[GGA-PBEsol] rock salt BaS, +1% uniaxial strain along [001]: lowest zone-center optical phonon frequency (negative if imaginary) = 132.5 cm-1, one-third of the trace of the high-frequency dielectric tensor = 4.983; vs experiment: unstrained BaS (rock-salt, Fm-3m): electronic permittivity 4.64
[LDA] Sc2InBiO6 [Cm]: average volume per atom = 12 Å^3/atom
[LDA] ordered Cu3P0.5As0.5 [P4/mmm]: density of electronic states g(E) within roughly 0.2 eV on either side of the Fermi level = 0.294 states/eV per atom
[PBE0@PBE] ordered In0.75Ga0.25Se [P3m1], +1% uniaxial strain along [0001]: computed VBM–CBM gap = 1.7 eV
[GGA-PBEsol] ordered MnS0.5Te0.5 [P3m1] (remark: not the ground state): average volume per atom = 25 Å^3/atom
[GGA-PBEsol] LaCd4 [I4/mmm]: density of electronic states g(E) within roughly 0.2 eV on either side of the Fermi level = 0.739 states/eV per atom
[MACE-MPA-0 (machine-learned potential)] ordered In0.5Ga0.5Te [I222], +2% biaxial strain in the (010) plane: energy difference ΔE with respect to the unstrained lattice = 3.432 meV per atom, mean biaxial stress (tension positive) = 0.868 GPa
[PBE+D3(BJ)] cubic SrF2 [Fm-3m], -0.8% biaxial strain in the (110) plane: computed smallest valence-to-conduction band gap at the same k-point = 7.062 eV